DFT results

Compound	Case	Functional	Remark	Result
one-layer-thick MoS2 with 8.6 × 10¹⁴ S atoms/cm² each replaced by 2 O	reaction S(surface) + 2 H2O(g) → 2 O(surface) + H2S(g) + H2(g), 1.40 nm² cell	HSE06//r2SCAN+rVV10	not checked against measurements; a rebuilt layer, which a real surface needn't reach	coverage-averaged reaction energy, 0 → this coverage 3.08 eV; avg. reaction energy, initial coverage 5.7 nm⁻², final coverage as stated 3.07 eV
hydroxylated α-phase Al2O3(0001) with 15.3 bridging OH per nm², after replacing 15.3 OH per nm² with F	reaction OH(surface) + 1/2 F2(g) → F(surface) + 1/2 O2(g) + 1/2 H2(g), 1.37 nm² cell	HSE06//r2SCAN+rVV10	not checked against measurements	coverage-averaged reaction energy, 0 → this coverage -0.78 eV
Si(100)-p(2×2) + 8.5 Br/nm², adsorbed on the bare buckled-dimer surface	reaction Br(g) → Br(surface), 1.18 nm² cell	HSE06//r2SCAN+rVV10	r2SCAN+rVV10 missed its lab check on metals; a rebuilt layer, which a real surface needn't reach	coverage-averaged reaction energy, 0 → this coverage -2.91 eV
initially bare NiSi(010), in the setting Pnma, whose b is the shortest axis, after adsorbing 0.9 I per nm²	reaction I(g) → I(surface), 1.13 nm² cell	r2SCAN+rVV10	not checked against measurements; the starting surface has a lower form	coverage-averaged reaction energy, 0 → this coverage -2.86 eV
F-covered GaN(10-10) at a coverage of 12.2 F atoms/nm², starting from the clean surface	reaction F(g) → F(surface), 0.99 nm² cell	HSE06//r2SCAN+rVV10	not checked against measurements; a rebuilt layer, which a real surface needn't reach	coverage-averaged reaction energy, 0 → this coverage -3.93 eV
Cl-adsorbed Cu(110) (θ = 11.2 Cl/nm², initially adsorbate-free surface)	reaction 1/2 Cl2(g) → Cl(surface), 0.72 nm² cell	RPBE//r2SCAN+rVV10	r2SCAN+rVV10 missed its lab check; a rebuilt layer, which a real surface needn't reach	coverage-averaged reaction energy, 0 → this coverage -1.18 eV; avg. reaction energy, initial coverage 8.4 nm⁻², final coverage as stated -0.30 eV
H-adsorbed Ni(110) (θ = 5.9 H/nm², initially adsorbate-free surface)	reaction 1/2 H2(g) → H(surface), 0.68 nm² cell	rev-vdW-DF2//r2SCAN+rVV10	r2SCAN+rVV10 missed its lab check; its electronic state is in doubt	coverage-averaged reaction energy, 0 → this coverage -0.44 eV; avg. reaction energy, initial coverage 2.9 nm⁻², final coverage as stated -0.47 eV
rearranged configuration of the OH-covered amorphous SiO2 surface after exchange of 0.7 OH groups per nm² for F	reaction OH(surface) + 1/2 F2(g) → F(surface) + 1/2 O2(g) + 1/2 H2(g), 1.45 nm² cell	HSE06//r2SCAN+rVV10	not checked against measurements; one patch of a glass that a learned potential made	coverage-averaged reaction energy, 0 → this coverage -0.67 eV
4H-SiC(0001), with one H on each top Si atom, after adsorbing 12.2 O per nm²	reaction 1/2 O2(g) → O(surface), 0.98 nm² cell	rev-vdW-DF2//r2SCAN+rVV10	r2SCAN+rVV10 missed its lab check on metals; a rebuilt layer, which a real surface needn't reach; on the hexagonally stacked one of this polytype's two terraces	coverage-averaged reaction energy, 0 → this coverage -4.23 eV; avg. reaction energy, initial coverage 6.1 nm⁻², final coverage as stated -4.81 eV
Ge(100)-p(2×2) + 1.6 Br/nm², adsorbed on the bare buckled-dimer surface	reaction HBr(g) → Br(surface) + 1/2 H2(g), 1.28 nm² cell	rev-vdW-DF2//r2SCAN+rVV10	r2SCAN+rVV10 missed its lab check on metals	coverage-averaged reaction energy, 0 → this coverage -1.34 eV
AlN(10-10), with one NH2 on each top Al and one H on each top N, after replacing 4.3 NH2 per nm² by F	reaction NH2(surface) + HF(g) → F(surface) + NH3(g), 0.93 nm² cell	rev-vdW-DF2//r2SCAN+rVV10	not checked against measurements	coverage-averaged reaction energy, 0 → this coverage -1.29 eV; avg. reaction energy, initial coverage 2.2 nm⁻², final coverage as stated -1.19 eV
amorphous HfO2 after Cl-for-OH substitution at 6.7 nm⁻², from an initial OH coverage of 6.7 nm⁻²	reaction OH(surface) + HCl(g) → Cl(surface) + H2O(g), 1.20 nm² cell	rev-vdW-DF2//r2SCAN+rVV10	not checked against measurements; a rebuilt layer, which a real surface needn't reach; one patch of a glass that a learned potential made	coverage-averaged reaction energy, 0 → this coverage -0.07 eV; avg. reaction energy, initial coverage 5.0 nm⁻², final coverage as stated 0.41 eV
fluorinated (0001) face of wurtzite-phase ZnO carrying 5.6 bridging fluorine atoms per square nanometer, after adsorbing 7.4 molecules of HF per square nanometer	reaction HF(g) → HF(surface, split or whole), 1.08 nm² cell	RPBE//r2SCAN+rVV10	not checked against measurements; a rebuilt layer, which a real surface needn't reach; the polar slab has an unscreened field	coverage-averaged reaction energy, 0 → this coverage -0.79 eV; avg. reaction energy, initial coverage 5.6 nm⁻², final coverage as stated 0.00 eV
(-111) surface of monoclinic ZrO2, bare at first, then loaded with 3.0 HBr per nm²	reaction HBr(g) → HBr(surface, split or whole), 1.33 nm² cell	r2SCAN+rVV10	not checked against measurements; a rebuilt layer, which a real surface needn't reach	coverage-averaged reaction energy, 0 → this coverage -2.05 eV; avg. reaction energy, initial coverage 1.5 nm⁻², final coverage as stated -1.85 eV
Cl-adsorbed Al(100) (θ = 6.3 Cl/nm², initially adsorbate-free surface)	reaction HCl(g) → Cl(surface) + 1/2 H2(g), 1.27 nm² cell	r2SCAN+rVV10	this method missed its lab check; a rebuilt layer, which a real surface needn't reach	coverage-averaged reaction energy, 0 → this coverage -1.43 eV
H-adsorbed Ru(0001) (θ = 1.3 H/nm², initially adsorbate-free surface)	reaction 1/2 H2(g) → H(surface), 0.76 nm² cell	RPBE//r2SCAN+rVV10	r2SCAN+rVV10 missed its lab check	coverage-averaged reaction energy, 0 → this coverage -0.44 eV
initially bare TiN(100), after replacing 1.4 N per nm² by 2 O each	reaction N(surface) + 2 H2O(g) → 2 O(surface) + NH3(g) + 1/2 H2(g), 0.71 nm² cell	rev-vdW-DF2//r2SCAN+rVV10	not checked against measurements; a rebuilt layer, which a real surface needn't reach	coverage-averaged reaction energy, 0 → this coverage -1.35 eV
Cl-substituted rutile TiO2(110) (initially bare, 3.5 O/nm² replaced, 2 Cl per O)	reaction O(surface) + 2 HCl(g) → 2 Cl(surface) + H2O(g), 1.15 nm² cell	RPBE//r2SCAN+rVV10	not checked against measurements; sensitive to the slab's thickness	coverage-averaged reaction energy, 0 → this coverage -0.07 eV; avg. reaction energy, initial coverage 2.6 nm⁻², final coverage as stated 0.50 eV
N-adsorbed Mo(100) (θ = 15.2 N/nm², initially adsorbate-free surface)	reaction 1/2 N2(g) → N(surface), 0.79 nm² cell	rev-vdW-DF2//r2SCAN+rVV10	r2SCAN+rVV10 missed its lab check; a rebuilt layer, which a real surface needn't reach; r2SCAN+rVV10's magnetism here may be an artefact	coverage-averaged reaction energy, 0 → this coverage -1.51 eV; avg. reaction energy, initial coverage 10.1 nm⁻², final coverage as stated -0.43 eV
reconstructed bare β-Ga2O3(010) after substitution of F for O (10.2 O sites per nm², 2 F per site)	reaction O(surface) + 2 HF(g) → 2 F(surface) + H2O(g), 1.37 nm² cell	rev-vdW-DF2//r2SCAN+rVV10	not checked against measurements; a rebuilt layer, which a real surface needn't reach	coverage-averaged reaction energy, 0 → this coverage -1.36 eV; avg. reaction energy, initial coverage 7.3 nm⁻², final coverage as stated -0.73 eV
Cl-covered NiAl(110) at a coverage of 8.7 Cl atoms/nm², starting from the clean surface	reaction Cl(g) → Cl(surface), 0.92 nm² cell	RPBE//r2SCAN+rVV10	r2SCAN+rVV10 missed its lab check	coverage-averaged reaction energy, 0 → this coverage -2.81 eV
Si0.5Ge0.5(100)-(2×1), with one Cl on each dimer atom, after replacing 6.5 Cl per nm² by F	reaction Cl(surface) + HF(g) → F(surface) + HCl(g), 1.23 nm² cell	r2SCAN+rVV10	this method missed its lab check on metals; a rebuilt layer, which a real surface needn't reach; one random arrangement of the alloy	coverage-averaged reaction energy, 0 → this coverage -0.11 eV; avg. reaction energy, initial coverage 4.9 nm⁻², final coverage as stated -0.17 eV
rearranged form of bare β-Si3N4(0001), after replacing 2.0 N per nm² by 3 F each	reaction N(surface) + 3 HF(g) → 3 F(surface) + NH3(g), 1.50 nm² cell	HSE06//r2SCAN+rVV10	not checked against measurements; a rebuilt layer, which a real surface needn't reach; its edge-sharing tetrahedra may be unusually reactive	coverage-averaged reaction energy, 0 → this coverage -9.01 eV; avg. reaction energy, initial coverage 1.3 nm⁻², final coverage as stated -9.80 eV
rearranged form of hydroxylated hexagonal La2O3(0001), with OH, after adsorbing 6.7 HF per nm²	reaction HF(g) → HF(surface, split or whole), 1.20 nm² cell	HSE06//r2SCAN+rVV10	not checked against measurements; a rebuilt layer, which a real surface needn't reach	coverage-averaged reaction energy, 0 → this coverage -1.76 eV; avg. reaction energy, initial coverage 5.0 nm⁻², final coverage as stated -1.52 eV